Simulation summary

orthorhombic tin(II) chloride fluoride [Pnma, no. 62] was studied in r2SCAN+rVV10, where its density ρ equals 4.35 g/cc, its signed distance to the hull of all other phases (positive above) equals -5 meV per atom and its crystal binding energy relative to isolated atoms equals 3.74 eV atom⁻¹.
Within r2SCAN, from the Fermi surface, tetragonal barium bismuth telluride (Ba₄Bi₅Te₃) [P4/mmm, no. 123] is found to have a mean intraband plasma frequency of 3.07 eV.
MgGaSbTe [R3m] was studied in HSE, where its theoretical Eg (direct) equals 1.09 eV.
Within r2SCAN+rVV10, from the Fermi surface, Ba2Pd2I [P63/mmc] is found to have a mean intraband plasma frequency of 2.65 eV.